Simulation summary

Calculations on the aqueous cleavage of the Si-O bond of Si(OSi(OH)3)F2-OSi(OH)3 (a cluster model of SiO2) by F⁻ (3 further explicit waters, etchant at 1 mol/L, associative path) with B3LYP-D4/C-PCM (remark: this method missed its lab check) yield an increase in Gibbs energy at 25 °C across the pair of points setting the barrier in ωB97M-V of 63.3 kJ mol⁻¹.
Calculations on AlEt3 adsorbed on bare β-Ga2O3(010) (coverage 0.73 per nm², reacted: split into AlC4H10 (on Ga and O) and C2H5 (on Ga), 1 Al-C bond opened) with RPBE-D3//r2SCAN+rVV10 (remark: not checked against measurements; counts from the monomer, though the vapour can be largely dimers; the surface is metastable, as it has a lower form; other products may be lower) yield an adsorption energy of the reacted state relative to the gas-phase molecule (negative if exothermic) of -4.40 eV.
With ωB97M-V//r2SCAN+rVV10, we obtain for the reaction O-H* + Hf(MeCp)2Me(OMe) → O-Hf(MeCp)2(OMe)* + CH4 (Hf(MeCp)2Me(OMe) = methoxo(methyl)bis(methylcyclopentadienyl)hafnium) at a full inhibitor layer of trimethoxy(propyl)silane (bound by Si(nPr)(OMe)3 + H* → SiC5H13O2* + CH4O; 2.8 per nm²), less one molecule per cell, on amorphous SiO2 with 4.1 OH per nm² (1.45 nm² cell) (remark: not checked against measurements; a spectator ligand has slipped on or left its metal; one patch of a glass that a learned potential made; the slab has a lower form) a reaction energy from the separated reactants to the adsorbed products of -1.75 eV.
With LAK with a full core hole on r2SCAN geometries, we obtain for an O atom (of a hydroxyl; neighbours Zn at 2.00 Å (which has 4 O), Zn at 2.03 Å (4 O), Zn at 2.04 Å (4 O); H at 0.978 Å; 0.98 Å from the defect) at interstitial H (charge +1; as a hydroxyl; nearest metals Zn at 2.3 Å, Zn at 2.6 Å, Zn at 2.6 Å, Zn at 2.7 Å and Ga at 2.8 Å) in amorphous form of InGaZnO4 (1 eV broadening, energy scale calibrated to ZnO's measured peak) (remark: such values missed their lab check; a learned potential made the glass) an O K-edge absorption threshold (taken at a cross-section of 0.25 Mb) of 533.76 eV, a centre of gravity of the oxygen K-edge X-ray absorption spectrum over 528–548 eV of 539.58 eV and a position of the only O K-edge absorption peak of 538.0 eV.
Calculations on S at the Cu Σ3 (111)[1-10] symmetric tilt GB (fcc) (one solute atom per 0.66 nm²) with DFT-PBEsol (remark: only its sign in r2SCAN was checked against measurements) yield a Rice-Wang change in cleavage work per impurity atom (negative when embrittling), impurity at its minimum-energy site on either cleaved surface of -1.95 eV.
With DFT (r2SCAN), we obtain for a Ga atom (bonded to 4 O; 3.88 Å from the defect) at an O vacancy (charge +2; the missing O was bonded to 2 In and 1 Ga; nearest metals In at 2.2 Å, Ga at 2.9 Å, Zn at 3.2 Å, In at 3.4 Å and Ga at 3.8 Å) in amorphous phase of In-Ga-Zn-O with 2:1:1 cation stoichiometry (remark: such values missed their lab check; a learned potential made the glass) a ⁷¹Ga quadrupole coupling constant (C_Q) of 25.1 MHz and an asymmetry parameter η of the electric field gradient tensor of 0.89.
With r2SCAN with semicore states, we obtain for an O atom (bonded to 2 In and 2 Zn at 1.94 to 2.18 Å) (the lower in coupling of 2 such) in amorphous In-Zn-O with In:Zn = 1:1 (defect-free, quenched sample 2) (remark: such values missed their lab check; a learned potential made the glass) a nuclear quadrupole coupling constant C_Q of ¹⁷O of -4.05 MHz.
With DFT (r2SCAN), we obtain for Mg at the [1-10]-tilt Σ3 (112) coherent twin boundary in body-centered cubic Mo (substituting for Mo, 2.74 solute atoms per nm²) (remark: the solute's site lies off the boundary plane) a shortest Mg–Mo interatomic distance of 2.72 angstrom, a net atomic charge of the Mg solute from Bader analysis of 1.55 e and a GB expansion along the plane normal, referenced to the clean GB of 0.01 angstrom.
Calculations on the Cl-H pair (Cl_C–H_i) in 4H-carborundum [P63mc, No. 186] (4H polytype, charge +2, Cs symmetry) with PBEsol at r2SCAN's lattice (remark: the structure may be metastable in r2SCAN) yield a H-Si bond distance at the defect site of 1.498 angstrom.
Calculations on the reaction AlH2(acac)* → AlH2* + acac* on Al/Co-terminated CoAl(110) (acac: acetylacetonate) with rev-vdW-DF2 (remark: this method puts whole depositions too far uphill) yield a reaction energy for separately adsorbed reactants and products of 1.05 eV.
With PBE0-D3(BJ)//ωB97X-D3(BJ), we obtain for the loss of SH from Zr(SH)3 to give Zr(SH)2 in the gas phase (remark: not checked against measurements; a ground state's spin is unsure) a bond dissociation energy at 0 K of 3.94 eV.
With DFT (r2SCAN), we obtain for a substitutional W impurity in metallic rhodium [Fm-3m, No. 225] a relaxation volume V_rel calculated with a supercell of 216 lattice sites of 1.9 Å³, a shortest defect–Rh distance of 2.67 angstrom and a QTAIM charge of the W defect atom of 1.19 e.